- TaCoGa in P-62m: r²SCAN Re(ε) at 633 nm 17, imaginary permittivity ε″ at 633 nm 32
- C24H24F6PS16 in P-1: r2SCAN+rVV10 Re(ε) at 633 nm 4.0, imaginary permittivity ε″ at 633 nm 0.23
- NbCuGe in P4/nmm: r²SCAN Re(ε) at 633 nm 3.3, imaginary permittivity ε″ at 633 nm 22
- YNi2Pt3 in P6/mmm: r²SCAN Re(ε) at 633 nm -9.8, imaginary permittivity ε″ at 633 nm 20